DFT results

We ran rVV10 on a two-dimensional (2D) nanosheet of monoclinic TaMoS2Te2 (space group Pm) (N = 3 layers) and found that its theoretical band gap is 0.0 eV.
When the (100) surface of Ta4CoSi (space group I422) (9.2 Å film) is calculated with DFT (r2SCAN), the theoretical band gap is 0.0 eV.
When the (11-20) surface of RaSr2S3 (space group P-3m1) (8.7 Å film) is calculated with HISS, the theoretical band gap is 3.3 eV.
We ran DFT (r2SCAN) on monoclinic sodium cobalt nickel oxide NaCoNi2O6 (space group C2/m) and found that its theoretical band gap is 1.2 eV.
We ran DFT (r2SCAN) on Rb2AlGaSe3S (space group P1) and found that its theoretical band gap is 3.1 eV.
We ran hybrid DFT (HSE06) on a rhombohedral intermetallic TaWMo4Al2(11-20) slab (space group R-3m) (film thickness 8.9 Å) and found that its theoretical band gap is 0.0 eV.
We ran EV93 on a monoclinic In2B2As3Sb(010) slab (space group Cm) (film thickness 7.4 Å) and found that its theoretical band gap is 0.4 eV.
When trigonal Hf3S2SeTe3 (space group P31m) is calculated with sX-LDA, the theoretical band gap is 0.0 eV.
When Al3SbAs2 (space group Imm2) is calculated with DFT (LDA), the theoretical band gap is 1.0 eV.
When ZnTa2N4 (space group Fd-3m) is calculated with WC, the theoretical band gap is 0.2 eV.
We ran hybrid DFT (HSE06) on BaSrPd2Te2 (space group Pc) and found that its theoretical band gap is 0.9 eV.
When a tetragonal scandium zirconium germanide ScZrGe(001) slab (space group P4/nmm) (film thickness 22.5 Å) is calculated with hybrid DFT (HSE06), the theoretical band gap is 0.0 eV.
When tetragonal ordered Sr0.8Ca0.2Te (space group I4/mmm) is calculated with hybrid DFT (HSE06), the theoretical band gap is 2.4 eV.
When a trigonal ordered Ba0.5Sr0.5CuSi(11-20) slab (space group P-3m1) (film thickness 6.1 Å) is calculated with hybrid DFT (HSE06), the theoretical band gap is 0.0 eV.
We ran HISS on a tetragonal ytterbium nickel phosphide YbNi2P2(100) slab (space group I4/mmm) (film thickness 11.5 Å) and found that its theoretical band gap is 0.0 eV.
We ran hybrid DFT (HSE06) on a monoclinic intermetallic Pd2AuAg2In2(100) slab (space group C2/m) (film thickness 9.1 Å) and found that its theoretical band gap is 0.0 eV.
We ran HSE06+D3 on orthorhombic ordered W0.5Mo0.5S1.5Se0.5 (space group Pmn21) and found that its theoretical band gap is 1.5 eV.
When a sheet of TaSnSe4 (space group C2/m) (1 layer) is calculated with DFT (r2SCAN), the theoretical band gap is 0.0 eV.
We ran DFT (LDA) on the (110) surface of Zr4Co (space group Ibam) (10.9 Å film) and found that its theoretical band gap is 0.0 eV.
When a tetragonal intermetallic Ti2Ru3Al(101) slab (space group P4/mmm) (film thickness 8.6 Å) is calculated with DFT (LDA), the theoretical band gap is 0.0 eV.
When a cubic intermetallic V3Ru(110) slab (space group Fm-3m) (film thickness 8.4 Å) is calculated with HISS, the theoretical band gap is 0.0 eV.
We ran DFT (r2SCAN) on a (001) slab of intermetallic Pt2Cu (approx. thickness 11 Å, Al instead of the outermost Pt) and found that its theoretical band gap is 0.0 eV.
We ran GW (G0W0 from HSE06) on orthorhombic magnesium gallium aluminum oxide MgGaAlO4 (space group Imma) and found that its theoretical band gap is 6.9 eV.
When hexagonal intermetallic Mg3Y3Au2Ag (space group P-62m) is calculated with rMS-RPBEl, the theoretical band gap is 0.0 eV.
When a (10-10) slab of intermetallic Sr6Pt2Pd (roughly 13 angstroms thick, using the ordered phase's crystallographic axes, outermost platinum atoms replaced by gold) is calculated with hybrid DFT (HSE06), the theoretical band gap is 0.0 eV.
When monoclinic intermetallic Mn2FeNi (space group Cm) is calculated with DFT-PBEsol, the theoretical band gap is 0.0 eV.
When an orthorhombic intermetallic RhCu5(100) slab (space group Cmmm) (film thickness 3.7 Å) is calculated with r2SCAN+SOC, the theoretical band gap is 0.0 eV.
We ran DFT (r2SCAN) on a two-dimensional (2D) nanosheet of monoclinic tantalum tin platinum sulfide TaSnPtS6 (space group Cm) (1-layer-thick film) and found that its theoretical band gap is 0.0 eV.
We ran TASK on orthorhombic ordered CdSe0.125Te0.875 (space group Pmm2) and found that its theoretical band gap is 1.8 eV.
We ran r2SCAN+D3(BJ)-ATM+SOC on LiGaSi (space group F-43m) and found that its theoretical band gap is 0.3 eV.
When a double perovskite Ca2FeMoO6(010) slab (film thickness 5.5 Å) is calculated with hybrid DFT (HSE06), the theoretical band gap is 1.2 eV.
When a (100) slab of manganese nickel germanide MnNi4Ge (roughly 11 angstroms thick, using the ordered phase's crystallographic axes, outermost nickel atoms replaced by palladium) is calculated with hybrid DFT (HSE06), the theoretical band gap is 0.0 eV.